crystal & space group & case & functional & remark & result \\
\hline
elementary step CH₃C(CH₂)C(C)CH₂* + * → CH₂C(C)C(CH₂)CH₂* + H* on Ru(101̄5) & - & - & RPBE//rev-vdW-DF2 & - & activation barrier from the adsorbed reactant 0.91 eV \\
amorphous In-Ga-O with In:Ga = 1:5 & - & Ga atom (bonded to 4 O at 1.82 to 1.91 Å), no defects, quench #2 & HSE06 on r2SCAN geometries & such values missed their lab check; a learned potential made the glass & quadrupole coupling C_Q of ⁷¹Ga 13.8 MHz \\
Se vacancy with added 2 H near the interface of amorphous HfO2 on monolayer WSe2 & - & 1L-WSe₂ side of interface 1, defect-interface separation 1.6 Å & r2SCAN+rVV10 & one site in one model; not checked against measurements & passivation reaction energy (negative if exothermic) exchanging atoms with H2 molecules (Fermi level at mid-gap of monolayer WSe2) -0.56 eV \\
pristine TiN(100) & - & C atom (bonded to 3 H and C) of intact adsorbed BuNH2, coverage = 0.86/nm2 & RPBE ΔSCF on r2SCAN+rVV10 geometries & its lab check passed, but had no case like this; the hole is probably overscreened in this small cell & core-level C 1s binding energy (from the Fermi level, calibrated to one measured line) 286.19 eV \\
beta-trisilicon tetranitride & - & P in an interstitial position (Pᵢ) & DD-RSH-CAM & a lower state may be missing; a further charge may be stable; the carriers may be the host's own; a charge may not be stable; this method missed its lab check & highest stable charge 3 e \\
gas-phase reaction SnCl3Br → SnCl3 + Br & - & - & CCSD(T)//PBE0-D3(BJ) & - & bond dissociation enthalpy at 298 K 297.4 kJ/mol \\
orthorhombic hafnium monosilicide & Pnma & Hf-on-Si antisite (HfSi) & r²SCAN & - & relaxation volume (192-site supercell) 14.2 Å³; distance from the defect atom to the nearest Si atom 2.60 Å; displacement of the Hf defect atom from the center of its site 0.26 Å; Bader charge of the Hf defect atom 0.17 e \\
Ni adatom on Al/Ni-terminated D513 Ni2Al3(01-11) & - & bulk-truncated surface, most stable termination & RPBE + transition-state theory with r2SCAN vibrations & the same calculation in r2SCAN missed its lab check on pure metals' adatoms; a lower form of the defect may exist; this ideal face wouldn't be stable in equilibrium & log10 of the defect's own diffusion coefficient in cm²/s at 300 °C (across [100]) -15.2; log10 of the surface mass-transport diffusivity δD in cm³/s at 100 °C (across [100], stoichiometric crystal) -45.4; log10 of the surface mass-transport diffusivity δD in cm³/s at 300 °C (across [100], stoichiometric crystal) -32.6; log10 of the surface mass-transport diffusivity δD in cm³/s at 400 °C (across [100], stoichiometric crystal) -29.0 \\